First-principles data

r2SCAN+D3(BJ)-ATM gives Na₂ThBr₅Cl in Cm, #8 a mean clamped-ion dielectric constant of 2.921 and a polarization-averaged long-wavelength refractive index of 1.709.

GGA-PBEsol gives Na₆AsPS₈ in Pm, #6 a mean clamped-ion dielectric constant of 3.473 and a polarization-averaged long-wavelength refractive index of 1.864.

r²SCAN gives Na₃BiSb₂Te₆ in C2/m, #12 (remark: doubtful) a mean clamped-ion dielectric constant of 13.19 and a polarization-averaged long-wavelength refractive index of 3.631.

GGA-PBEsol predicts that LiYPtPb in F4̄3m, #216 (on the lattice of LiYPtSn) (remark: doubtful) has a mean clamped-ion dielectric constant of 23.44 and a polarization-averaged long-wavelength refractive index of 4.841.

GGA-PBEsol predicts that MgGaAsO in Pca2₁, #29 (remark: doubtful) has a mean clamped-ion dielectric constant of 8.818 and a polarization-averaged long-wavelength refractive index of 2.970.

AK13 predicts that ordered Al₁.₇₅In₀.₂₅O₃ in Pm, #6 has a mean clamped-ion dielectric constant of 2.728 and a polarization-averaged long-wavelength refractive index of 1.652.

GGA-PBEsol gives Zr₂Pt₂PbSi in R3m, #160 (remark: doubtful) a mean clamped-ion dielectric constant of 18.19 and a polarization-averaged long-wavelength refractive index of 4.265.

GGA-PBEsol gives MgBeGe₂P₄ in I4̄, #82 (-3.6% biaxial strain in the (001) plane, other dimensions held) (remark: doubtful) a mean clamped-ion dielectric constant of 10.61 and a polarization-averaged long-wavelength refractive index of 3.258.

GGA-PBEsol gives LiIrTe₂ in R3̄m, #166 (remark: doubtful) a mean clamped-ion dielectric constant of 18.56 and a polarization-averaged long-wavelength refractive index of 4.308.

GGA-PBEsol predicts that KCdSbBrCl₅ in P1, #1 has a mean clamped-ion dielectric constant of 3.389 and a polarization-averaged long-wavelength refractive index of 1.841.

r²SCAN gives AgAlGeSe₂S₂ in C2, #5 a mean clamped-ion dielectric constant of 6.270 and a polarization-averaged long-wavelength refractive index of 2.504.

GGA-PBEsol gives Na₂HgTe₂ in I4/mmm, #139 (remark: doubtful) a mean clamped-ion dielectric constant of 5.361 and a polarization-averaged long-wavelength refractive index of 2.315.

LDA gives CaRhO₆I in P312, #149 a mean clamped-ion dielectric constant of 5.449, a polarization-averaged long-wavelength refractive index of 2.334 and an extraordinary minus ordinary refractive index of -0.675.

r2SCAN+D3(BJ)-ATM gives NaBiHf2O6 in R3 (+2% uniaxial strain along [11-20]) a mean clamped-ion dielectric constant of 4.605 and a polarization-averaged long-wavelength refractive index of 2.146.

GGA-PBEsol gives AcCuOTe in P4/nmm (+2% biaxial strain in the (001) plane) (remark: doubtful) a mean clamped-ion dielectric constant of 8.736 and a polarization-averaged long-wavelength refractive index of 2.956.

HLE16 predicts that K₂TeS₂ in Cmc2₁, #36 has a mean clamped-ion dielectric constant of 4.229 and a polarization-averaged long-wavelength refractive index of 2.057.